Computed values

Within r2SCAN, the (11-20) surface plane of Ga2In3P2As3 [R3m, rhombohedral] (6.2 Å thick film) is found to have an IP of 5.3 eV.
The (11-20) surface plane of ZnCdBeSe3 [P3m1, trigonal] (4.0 Å thick film) was studied in PBEsol+D3(BJ), where its IP equals 6.1 eV.
The (100) surface of Y2Sc3N5 [C2/m] (14.3 Å film) was studied in LDA, where its IP equals 3.0 eV.
The neutral Co vacancy (VCo) in Co3Ti3Ge2Si [P3, trigonal] (27-atom supercell) was studied in AM05, where its average DOS within approximately ±0.4 eV of the Fermi level equals 0.732 states/eV per atom.
Within PET-OMAD-S (machine-learned potential), Ga7As2P2Sb3 [P1, triclinic] is found to have an arithmetic mean of the Voigt and Reuss shear moduli of 35.18 GPa, an isotropic Young's modulus in the Voigt–Reuss–Hill (VRH) scheme of 88.32 GPa, a maximum zone-centre phonon frequency ω_max of the modelled cell of 343.6 cm-1, an excess enthalpy over a mechanical mixture of R3 Ga7As4Sb3 and R3 Ga7P4Sb3 of 0.828 meV atom⁻¹, a Poisson's ratio (Voigt–Reuss–Hill average) of 0.255 and a HV (empirical estimate) of 5.312 GPa.
The (110) surface of zinc-blende SiGe [F-43m] (7.8 Å film, hydrogen-capped) was studied in PBEsol, where its z_max − z_min of the non-H nuclei in the slab equals 5.819 Å and its smallest separation between two non-hydrogen atoms equals 2.382 Å.
Within LDA, the (11-20) surface of Al2AsBi [R3m] (4.2 Å film) is found to have a calculated min. direct gap of 1.653 eV.
Within PBEsol, the (111) surface plane of fcc Ni (12.0 Å thick film) is found to have an average distance from each atom to its closest neighbor of 2.434 Å, a film thickness t from the outermost nuclear positions of 9.940 Å and a minimum interatomic distance of 2.427 Å.